Simulation summary

Task: estimate the rev-vdW-DF2//r2SCAN+rVV10 result for SiMe3(OEt) adsorbed on bare monoclinic WO3(001) (coverage 0.92 per nm², reacted: split into SiC4H11O (on O) and CH3O (with O from the surface, unbound), 1 Si-C bond opened) (remark: not checked against measurements; electrons probably enter the slab's conduction band, so it's sensitive to the cell and method; other products may be lower).
Answer: E_ads for reactive adsorption from the gas phase (negative if exothermic) -1.27 eV

Q: What does vdW-DF2 give for AlMeCl2 adsorbed on bare RuAl(110) (coverage 1.00 per nm², reacted: split into AlCH3Cl (on Ru) and Cl (on Al and Ru), 1 Al-Cl bond opened) (remark: the same calculation in r2SCAN+rVV10 missed its lab check; counts from the monomer, though the vapour can be largely dimers; other products may be lower)?
A: The E_ads for reactive adsorption from the gas phase (negative if exothermic) is -1.27 eV.

Q: What does ωB97M-V//r2SCAN+rVV10 give for HCl adsorbed on bare wurtzite ZnO(10-10) (coverage 0.75 per nm², reacted: split into Cl (on Zn) and H (on O), 1 Cl-H bond opened) (remark: not checked against measurements)?
A: The E_ads for reactive adsorption from the gas phase (negative if exothermic) is -2.27 eV.

Q: What does vdW-DF2 give for CF2 on bare CoSi2(111) terminated by a Si-Co-Si trilayer (coverage 0.91 per nm², reacted: split into CF (on Co and Si) and F (on Si), 1 C-F bond opened) (remark: not checked against measurements; other products may be lower)?
A: The E_ads for reactive adsorption from the gas phase (negative if exothermic) is -2.93 eV.

Q: What does rev-vdW-DF2 give for SiH4 on the bare RuO2(110) surface (coverage 0.85 per nm², reacted: split into SiH2 (on O and Ru), H (on O) and H (on Ru), 2 Si-H bonds opened) (remark: the same calculation in r2SCAN+rVV10 missed its lab check; other products may be lower)?
A: The E_ads for reactive adsorption from the gas phase (negative if exothermic) is -3.16 eV.

Task: estimate the HSE06-D3//r2SCAN+rVV10 result for CF3COOH on amorphous Al2O3 with 7.2 OH/nm² (coverage 0.90 per nm², reacted: split into C2O2F3 (on Al) and H (on O), 1 O-H bond opened) (remark: not checked against measurements; one small patch, and a learned potential made the glass; the surface is metastable, as it has a lower form; other products may be lower).
Answer: E_ads for reactive adsorption from the gas phase (negative if exothermic) -1.70 eV

Task: estimate the r2SCAN+rVV10 result for hexafluoroacetylacetone (enol) adsorbed on bare amorphous InGaZnO4 (coverage 0.86 per nm², reacted: split into C5HO2F6 (on In and Zn) and H (on O), 1 O-H bond opened) (remark: not checked against measurements; one small patch, and a learned potential made the glass; other products may be lower).
Answer: E_ads for reactive adsorption from the gas phase (negative if exothermic) -2.62 eV

Task: estimate the ωB97M-V//r2SCAN+rVV10 result for HF on the bare MgO(100) surface (coverage 0.71 per nm², reacted: split into F (on Mg) and H (on O), 1 F-H bond opened) (remark: not checked against measurements).
Answer: E_ads for reactive adsorption from the gas phase (negative if exothermic) -1.02 eV